First-principles data

Si substituting for Ti at the coincidence interface of C54 TiSi2(001) with Ru(0001), one antisite atom per 0.79 nm², matched at 1:3 surface cells, rotated by 29.9°, Ru strained by 2% and 1.4%, with a the shortest axis and c the longest by DFT (r2SCAN) (remark: not checked against measurements; an idealized interface, with no sites tried inside the Ru; the conductor would break within itself first) => free-surface segregation energy from a substitutional site in bulk TiSi2 (negative if bound) (antisite atom on the Ru fracture surface) -4.35 eV